DFT results

[HSE06] ruthenium osmium telluride RuOsTe4 (P2/m), neutral ruthenium vacancy defect, 24-atom cell, from the pure elements (remark: doubtful: it includes the strain energy of another functional's geometry): defect formation energy = 3.08 eV